Calculated properties

When a surface Si atom (bonded to Cl and 2 Si, and to Cl of the adsorbate; 1.6 Å below the adsorbate-free surface's top heavy atom) beside reacted Cl2 (split into 2 × Cl (on Si)) on (2×1)-reconstructed Si(100) surface with each dimer atom capped by one Cl (0.85 nm⁻² coverage) is calculated with r2SCAN+rVV10 (remark: other products may be lower), the r(Si-Cl) is 2.13 Å, the smallest bonded Si–Si distance is 2.39 Å, the largest bond length d(Si–Si) is 2.44 Å and the length of the Si-Cl bond to the adsorbed species is 2.08 Å.